First-principles data

- monoclinic ZrO₂ (space group #14), (Ca_{Zr}–Ti_{Zr}) defect complex, charge -2, atom: Ca with 7 O at 2.22 to 2.43 Å, part of the defect: r2SCAN ΔSCF (remark: such values missed their lab check, which had only other elements) Ca 2p binding energy minus that of calcium substituting for zirconium in charge state -2 0.26 eV, initial-state term of ΔEB(Ca 2p) (reference: Ca on the Zr site, defect charge -2) 0.27 eV, final-state screening term in ΔEB(Ca 2p) relative to Ca_Zr(q = -2) -0.01 eV
- cubic Y₂O₃, (Ca_{Y}–V_{O}) defect complex, charge +1, on the Y site with 6 O at 2.28 Å, atom: Ca with 5 O at 2.22 to 2.34 Å, part of the defect: PBEsol ΔSCF on r2SCAN geometries (remark: such values missed their lab check, which had only other elements) Ca 2p binding energy minus that of calcium substituting for yttrium in charge state -1 0.66 eV
- monoclinic HfO₂, (Ca_{Hf}–N_{O}) defect complex, charge +3, on the O site with 3 Hf at 2.04 to 2.14 Å, atom: Ca with 6 O at 2.17 to 2.43 Å, part of the defect: HSE06 ΔSCF on r2SCAN geometries (remark: such values missed their lab check, which had only other elements) Ca 2p binding energy minus that of calcium substituting for hafnium in charge state -2 1.89 eV
- AlN, (C_{N}–Ca_{Al}) defect complex, charge 0, atom: Ca with 4 N at 2.20 to 2.89 Å and 1 C at 2.22 Å, part of the defect: PBEsol ΔSCF on r2SCAN geometries (remark: such values missed their lab check, which had only other elements) Ca 2p binding energy minus that of calcium substituting for aluminum in charge state -1 0.98 eV